crystal	system	functional	remark	segregation energy from its most stable form, which pushes one Co off its site into an interstice, in bulk CoSi2 (negative if bound) [eV]
interstitial carbon at the coincidence interface joining Si-terminated CoSi₂(111) and Ta-terminated WC-type TaN(0001)	most stable interstitial site, one solute atom per 0.86 nm², matched at 7:12 surface cells, rotated by 10.9°, TaN strained by -2.2% and -2.2%	DFT (r2SCAN)	not checked against measurements; an idealized interface, with no sites tried inside the TaN; it's nearly two separate defects in one place	-1.80